Simulation summary

1. scandium aluminum silicide (ScAl2Si2) (#164), (10-11) facet, 9.3 Å film: rev-vdW-DF2 E_vac − EF 3.81 eV
2. CHf2N (#129), (110) facet, 6.8 Å film: HSE06 (remark: doubtful) E_vac − EF 2.72 eV
3. thorium iridium silicide (ThIrSi3) (#107), (100) facet, 8.5 Å film: TASK E_vac − EF 3.77 eV
4. PtNi3 intermetallic (#166), (10-10) facet, 6.8 Å film: PBEsol E_vac − EF 5.15 eV
5. ordered In0.5Ga0.5P0.25Sb0.75 (#166), (11-20) facet, 9.9 Å film: r2SCAN E_vac − EF 4.43 eV
6. Li, film, in (0001) orientation,, about 15 Å thick, with Ag for the outermost Li: HSE12 (remark: doubtful) E_vac − EF 3.79 eV
7. hafnium vanadium carbide (Hf4VC5), film, in (001) orientation,, about 11 Å thick ({100} on the underlying cubic axes): rev-vdW-DF2 E_vac − EF 4.18 eV
8. barium iron silicide (BaFeSi3), film, in (100) orientation,, about 8 Å thick (on the ordered crystal's own axes), with Ni for the outermost Fe: r2SCAN-L E_vac − EF 3.24 eV
9. SmTl3 intermetallic (#221), (111) facet, 5.5 Å film: r2SCAN E_vac − EF 3.38 eV
10. FePt2 (I41/amd), (001) surface, 17.2 Å film: r2SCAN E_vac − EF 5.19 eV
11. Sc3Ir2Sn intermetallic (#123), (110) facet, 8.8 Å film: HISS+SOC E_vac − EF 3.96 eV
12. strontium rhodium antimonide (Sr6RhSb2) (#189), (10-10) facet, 7.5 Å film: HSE06 E_vac − EF 2.54 eV
13. Mg3Sc4Hf intermetallic (#123), (110) facet, 9.1 Å film: optB88-vdW E_vac − EF 3.46 eV
14. Pt2Ni intermetallic (#141), (001) facet, 5.7 Å film: PBEsol E_vac − EF 5.44 eV
15. CSb2Sc2Y2 (#139), (100) facet, 4.4 Å film: r2SCAN E_vac − EF 3.24 eV
16. V6W5Mo (Immm), (001) surface, 6.4 Å film: HSE06 E_vac − EF 5.03 eV